DFT results

CaGe(PO4)2 (C2/c) | r²SCAN shifted to the HSE06 gap | refractive index at 589 nm (at 13° from c) 1.67 | refractive index at 589 nm (along b) 1.67 | refractive index at 589 nm (at 40° from a) 1.70
C40H32N2O4 (P-1) | r²SCAN+rVV10 shifted to the HSE06 gap | refractive index at 589 nm (at 32° from b) 1.72 | refractive index at 589 nm (at 41° from a) 1.78 | refractive index at 589 nm (at 33° from c) 1.99
RbMgAsCl6 (P312) | r²SCAN+rVV10 shifted to the HSE06 gap | refractive index at 589 nm (across c) 1.93 | refractive index at 589 nm (along c) 1.89
K3PbIn3Br8 (potassium lead indium bromide) (R-3m, #166) | r²SCAN+rVV10 shifted to the HSE06 gap | refractive index at 589 nm (across c) 2.03 | refractive index at 589 nm (along c) 2.02
SrMoO3 (strontium molybdenum oxide) (P-1, #2) | r²SCAN+U shifted to the HSE06 gap | refractive index at 589 nm (at 45° from a) 1.69 | refractive index at 589 nm (at 58° from c) 2.59 | refractive index at 589 nm (at 59° from b) 2.65
SbPS4 (C2221) | r²SCAN+rVV10 shifted to the HSE06 gap | refractive index at 589 nm (along a) 2.75 | refractive index at 589 nm (along b) 2.90 | refractive index at 589 nm (along c) 3.01
Na2TlLaCl6 (R3) | r²SCAN+rVV10 shifted to the HSE06 gap | refractive index at 589 nm (across c) 1.76 | refractive index at 589 nm (along c) 1.74
Na3ScMo2O6 (sodium scandium molybdenum oxide) (C2/m, #12) | r²SCAN+U shifted to the HSE06 gap | refractive index at 589 nm (perpendicular to the ab plane) 1.98 | refractive index at 589 nm (along a) 2.20 | refractive index at 589 nm (along b) 2.20
RbCeNbO5 (rubidium cerium niobium oxide) (C2/c, #15) | r²SCAN shifted to the HSE06 gap | refractive index at 589 nm (nearly perpendicular to the bc plane) 1.84 | refractive index at 589 nm (along b) 1.90 | refractive index at 589 nm (at 5° from c) 2.01
K3ReH8 (potassium rhenium hydride) (I-42m, #121) | r²SCAN shifted to the HSE06 gap | refractive index at 589 nm (across c) 1.83 | refractive index at 589 nm (along c) 1.79
Cs2NaScP2 (cesium sodium scandium phosphide) (Ibam, #72) | r²SCAN+rVV10 shifted to the HSE06 gap | refractive index at 589 nm (along a) 2.60 | refractive index at 589 nm (along b) 2.65 | refractive index at 589 nm (along c) 3.00
ordered CaAs0.5P0.5 (P-6m2, #187) | r²SCAN+rVV10 shifted to the HSE06 gap | refractive index at 589 nm (across c) 2.79 | refractive index at 589 nm (along c) 5.00